First-principles data

With optB88-vdW//rev-vdW-DF2, we obtain for the reaction SiH(CH3)3* → Si(CH3)3* + H* on Mo(110) precovered with 5.3 I per nm² (1.12 nm² cell) (remark: the same calculation in rev-vdW-DF2 missed its lab check on clean surfaces' barriers; any barrier to entering the layer is left out) an energy of the transition state relative to the gas-phase reactant of 0.31 eV. Calculations on CH3CH(CH3)OH* → CH3CH(CH3)O* + H* on ethylbenzene-precovered Ru(0001) (1.3 molecules/nm²) (1.59 nm² cell, PhEt: ethylbenzene) with optB88-vdW//rev-vdW-DF2 (remark: the same calculation in rev-vdW-DF2 missed its lab check on clean surfaces' barriers; any barrier to entering the layer is left out) yield an energy of the transition state relative to the gas-phase reactant of -0.26 eV. Calculations on the reaction Ir(hfac)(CO)2* → Ir(CO)2* + hfac* on Ir(111) precovered with 4.3 C2H5 per nm² (1.61 nm² cell, hfac: hexafluoroacetylacetonate) with RPBE//rev-vdW-DF2 (remark: the barrier may be too high, as the path starts above the reactants' lowest state; any barrier to entering the layer is left out) yield an energy of the transition state relative to the gas-phase reactant of 4.36 eV. Calculations on (CH3)2NNH2* dissociation to CH3N(CH2)NH2* + H* on PF3/Rh(111) with 3.0 PF3 species/nm² (slab cell with a surface area of 1.01 nm²) with RPBE//rev-vdW-DF2 (remark: the barrier may be too high, as the path starts above the reactants' lowest state; the layer rearranges into a higher form than its reference, and a lower one may exist; any barrier to entering the layer is left out) yield an energy of the transition state relative to the gas-phase reactant of 1.00 eV. With r²SCAN+rVV10//rev-vdW-DF2, we obtain for the reaction Si2H6* → SiH3SiH2* + H* on Si-terminated tetragonal WSi2(112) precovered with 8.0 Cl per nm² (1.24 nm² cell) (remark: the same calculation in rev-vdW-DF2 missed its lab check on clean surfaces' barriers; the layer has a lower arrangement that the search missed; the saddle has no imaginary mode on a rigid slab; the surface itself rearranges; may include a further rebuilding of the surface; any barrier to entering the layer is left out) an energy of the transition state relative to the gas-phase reactant of 0.18 eV. With r²SCAN+rVV10//rev-vdW-DF2, we obtain for the elementary step Si3H8* ⟶ SiH3SiH2* + SiH3* on TaSi2(10-12) (Si termination) precovered with 7.9 CH3/nm² (slab cell with a surface area of 1.53 nm²) (remark: the same calculation in rev-vdW-DF2 missed its lab check on clean surfaces' barriers; the layer has a lower arrangement that the search missed; the surface itself rearranges; counts from the reactant's rearranged layer; the top may be too high, as its layer is in a higher form than the reactant's; any barrier to entering the layer is left out; further bonds break past the saddle) an energy of the transition state relative to the gas-phase reactant of 0.71 eV.